According to r²SCAN, LaZnIn₄ (#11) has an optical absorption per unit volume of a small spherical particle in water between 400 and 700 nm of 11 μm²/μm³ and an optical absorption per unit volume of a small spherical particle in water between 700 and 1350 nm of 3.3 μm²/μm³. At the r²SCAN level, SrCo₂P₄ (#139) shows an ε_1 at 633 nm of 6.0 and an imaginary relative permittivity (2nk) at 633 nm of 14.